DFT results

DFT-PBEsol run on YBiIn2O6 (P-3m1), +4.5% biaxial strain in the (0001) plane, other dimensions held finished: harmonic average of the effective mass of holes over crystal directions = 1.681 m0, direction-averaged in-plane stress σ_ip (positive for tension) = 12.15 GPa
PBE+D4 run on Hg3S2Se (C2) finished: harmonic average of the effective mass of holes over crystal directions = 1.715 m0
GLLB-SC run on Zr3PtS8 (R-3m) finished: harmonic average of the effective mass of holes over crystal directions = 0.712 m0
DFT-PBE run on K2TaSbO6 (Fm-3m) (remark: doubtful) finished: harmonic average of the effective mass of holes over crystal directions = 1.391 m0